{"formula": "a-SiO2 (4.1 OH/nm²)", "case": "MoO2Cl2 adsorbed on a full inhibitor layer of methanesulfonic acid (bound by MeSO3H + OH* → CH3SO3* + H2O; 3.4 per nm²), lateral cell area: 1.45 nm²", "xc": "HSE06-D3(BJ)//r²SCAN+rVV10", "remark": "not checked against measurements; one patch of a glass that a learned potential made; the slab has a lower form", "molecular adsorption energy, E(surface + molecule) − E(surface) − E(molecule) [eV]": -0.71}
{"formula": "amorphous Si3N4 with 4.3 NH2 and 4.3 NH per nm²", "case": "bis(cyclopentadienyl)dimethylhafnium adsorbed on a full inhibitor layer of butanal (bound by butanal → C4H8O*; 0.9 per nm²), 1.16 nm² cell", "xc": "optB88-vdW//r²SCAN+rVV10", "remark": "not checked against measurements; one patch of a glass that a learned potential made; the slab has a lower form", "molecular adsorption energy, E(surface + molecule) − E(surface) − E(molecule) [eV]": -1.10}
{"formula": "bare Ru(0001)", "case": "bis(cyclopentadienyl)ruthenium adsorbed on a full inhibitor layer of bis(dimethylamino)dimethylsilane (bound by SiMe2(NMe2)2 → SiC6H17N2* + ½ H2; 1.9 per nm²), 1.57 nm² cell", "xc": "r²SCAN+rVV10", "remark": "not checked against measurements", "molecular adsorption energy, E(surface + molecule) − E(surface) − E(molecule) [eV]": -0.78}
{"formula": "pristine W(110)", "case": "tetrakis(dimethylamido)hafnium adsorbed on a full inhibitor layer of p-toluidine (bound by toluidine → C7H8N* + ½ H2; 2.0 per nm²), less one molecule per cell,, lateral cell area: 1.48 nm²", "xc": "rev-vdW-DF2//r²SCAN+rVV10", "remark": "not checked against measurements", "molecular adsorption energy, E(surface + molecule) − E(surface) − E(molecule) [eV]": -0.74}
{"formula": "a-Al2O3 (7.2 OH/nm²)", "case": "tricarbonyl(cycloheptatriene)molybdenum adsorbed on a full inhibitor layer of bis(dimethylamino)dimethylsilane (bound by SiMe2(NMe2)2 + H* → SiC4H12N* + C2H7N; 1.8 per nm²), lateral cell area: 1.11 nm²", "xc": "rev-vdW-DF2//r²SCAN+rVV10", "remark": "not checked against measurements; one patch of a glass that a learned potential made; the slab has a lower form", "molecular adsorption energy, E(surface + molecule) − E(surface) − E(molecule) [eV]": -0.60}